DFT results

- tetragonal Pt<sub>8</sub>Li [I4/mmm, tetragonal]: r²SCAN elastic stiffness coefficient c<sub>33</sub> 329.3 GPa, elastic stiffness coefficient c<sub>44</sub> 114.6 GPa, ν<sub>H</sub> 0.329, v<sub>L</sub> (polycrystal) 4.334 km/s, transverse sound velocity v<sub>t</sub> of the polycrystalline aggregate 2.187 km/s, θ<sub>D</sub>^el 297.2 K
- CoNi12Li3 [P4/mmm]: PBEsol bulk modulus B 167 GPa
- K3AsS4 [I-43m]: r²SCAN calculated min. direct gap 2.430 eV
- Bi3SbSeTe5 [R3m], at 2 GPa: HSE06+D3 calculated band gap E<sub>g</sub> 0.57 eV
- rhombohedral Mg<sub>2</sub>Zn<sub>5</sub>Se<sub>2</sub>Te<sub>5</sub> [R3m, rhombohedral]: PBEsol electron effective mass m* 0.12 m0
- monoclinic P<sub>2</sub>SeS<sub>2</sub>O<sub>2</sub> [C2/c, monoclinic]: r²SCAN+D3(BJ) ΔE<sub>f</sub> -0.23 eV per atom
- MgLu2B6 [P63/mmc]: MACE-MPA-0 (machine-learned potential) ΔE<sub>f</sub> -0.52 eV per atom
- monoclinic LaPtAu<sub>2</sub> [C2/c, monoclinic], under 3 GPa: SevenNet-0 (machine-learned potential) volume 21.4 Å3/atom
- C3H7NO2Se [P212121]: MACE-MPA-0+D3(BJ) (machine-learned potential) VRH shear modulus G 11.10 GPa, Hill Young's modulus E<sub>H</sub> 28.92 GPa, ν<sub>H</sub> 0.303
- monoclinic K<sub>2</sub>AuCuSe<sub>2</sub> [C2/m, monoclinic]: HSE06 volume 32.5 Å3/atom
- triclinic K<sub>2</sub>Sn<sub>4</sub>SeS<sub>7</sub> [P1, triclinic]: EV93 (remark: doubtful) hole effective mass m<sub>h</sub>* harmonically averaged over directions 3.006 m0
- Ca3MgMo4O16 [C2]: r²SCAN volume 12.3 Å3/atom